Simulation summary

Within a mean-field microkinetic model on r2SCAN+rVV10//rev-vdW-DF2 (worse than guessing on published processes), thermal ALD of HfSi on Si-terminated HfSi(210) (axes b < c < a) from Hf(N(CH3)2)4, then SiH2Cl2 (doses: 10 Pa for 2 s then 100 Pa for 10 s, with 5 s purges) (remark: this model missed its lab check; growth from the precursor alone may be false; the model has no sink for the precursor's carbon, so any that stays limits growth; saturation is unsure, as dense layers rebuild the surface; no growth of HfSi, with solid C favoured; that may be false, as this functional puts deposition too far uphill) is found to have a net growth per cycle of hafnium at a deposition temperature of 300 °C of 0.065 atoms/nm² and a net growth per cycle of silicon at a deposition temperature of 300 °C of 0.13 atoms/nm².